Calculated properties

Calculations on cadmium selenide (space group #194) with SCAN yield a ΔE relative to the WZ phase of 144.2 meV/atom.

Calculations on cadmium sulfide (space group #187) with optB88-vdW yield a ΔE relative to the WZ phase of 261.1 meV/atom.

With WC, we obtain for rock salt gallium nitride (space group #225) (remark: doubtful: it includes the strain energy of another functional's geometry) a ΔE relative to the WZ phase of 440.5 meV/atom.

With MS2, we obtain for cadmium telluride (space group #194) (remark: doubtful: it includes the strain energy of another functional's geometry) a ΔE relative to the WZ phase of 151.1 meV/atom.

Calculations on δ-tungsten mononitride (space group #187) with MACE-MPA-0 (machine-learned potential) yield a ΔE relative to the WZ phase of -94.68 meV/atom.

With SevenNet-l3i5 (machine-learned potential), we obtain for rock salt gallium phosphide (space group #225) a ΔE relative to the WZ phase of 359.4 meV/atom.

With WC, we obtain for NiAs-type MgTe (space group P63/mmc) (remark: doubtful: it includes the strain energy of another functional's geometry) a ΔE relative to the WZ phase of -20.51 meV/atom.

With PET-MAD-S 1.6 (machine-learned potential), we obtain for zinc blende aluminum arsenide (space group #216) a ΔE relative to the WZ phase of -8.41 meV/atom.